## clean TiN(100) surface, reaction [C7H6O]* + Ru(tmm)(CO)3 → [C7H6O]Ru(tmm)(CO)2* + CO (Ru(tmm)(CO)3 = tricarbonyl(trimethylenemethane)ruthenium) at a full inhibitor layer of benzaldehyde (bound by benzaldehyde → benzaldehyde*; 2.2 per nm²), 1.78 nm² supercell
r²SCAN+rVV10 results
remark: not checked against measurements; a higher saddle may lie on the way; an unconfirmed saddle; other bonds change too
transition-state energy (relative to the separated reactants): 1.16 eV
activation barrier (from the adsorbed state): 1.69 eV

## bare amorphous HfO2, tricarbonyl(trimethylenemethane)ruthenium adsorbed, 1.19 nm² cell, gas at 10 Pa
transition-state theory on optB88-vdW//r²SCAN+rVV10 results
remark: not checked against measurements; one patch of a glass that a learned potential made; the adsorbed molecule has a nearly broken bond
log10 of the equilibrium fractional coverage by the intact molecule, ignoring reactions (250 °C): -4.3

## a-SiO2 with a surface OH coverage of 4.1 per nm², reaction O-H* + RuCpEt(CO)2 → O-RuEt(CO)2* + CpH (RuCpEt(CO)2 = dicarbonyl(cyclopentadienyl)(ethyl)ruthenium) at a full inhibitor layer of bis(dimethylamino)dimethylsilane (bound by SiMe2(NMe2)2 + H* → SiC4H12N* + C2H7N; 2.1 per nm²), less one molecule per cell,, 1.45 nm² supercell
r²SCAN+rVV10 results
remark: one patch of a glass that a learned potential made; the reference layer relaxed to a lower form; the slab has a lower form
reacting H-C distance at the transition state: 1.28 Å
reacting Ru-O distance at the transition state: 2.33 Å
reacting O-H distance at the transition state: 1.34 Å
reacting Ru-C distance at the transition state (shortest of 5): 2.29 Å
reacting Ru-C distance at the transition state (longest of 5): 2.87 Å

## clean W(110), reaction [C4H11O3Si]H* + Hf(NMe2)4 → [C4H11O3Si]Hf(NMe2)3* + HNMe2 (Hf(NMe2)4 = tetrakis(dimethylamido)hafnium) at a full inhibitor layer of butyltrihydroxysilane (bound by Si(nBu)(OH)3 → SiC4H11O3* + ½ H2; 5.4 per nm²), 10 Pa gas pressure, 1.48 nm² cell
transition-state theory on r²SCAN+rVV10 results
remark: not checked against measurements; from a constrained structure, not a true saddle; the final products' energy is unknown; with estimated vibrations
log10 of the net rate per site in s⁻¹, ignoring competing reactions (150 °C): -44.4
log10 of the net rate per site in s⁻¹, ignoring competing reactions (250 °C): -37.2
log10 of the net rate per site in s⁻¹, ignoring competing reactions (350 °C): -32.3

## clean Ru(0001), reaction [C4H9S]* + TiBr4 → Br* + [C4H9S]TiBr3 at a full inhibitor layer of butanethiol (bound by BuSH → C4H9S* + ½ H2; 5.7 per nm²), less one molecule per cell,, 1.57 nm² supercell
r²SCAN+rVV10 results
remark: not checked against measurements; from a constrained structure, not a true saddle; the products lie above the transition state; the top may be a constrained point on the way into the layer
transition-state energy (relative to the separated reactants): -0.32 eV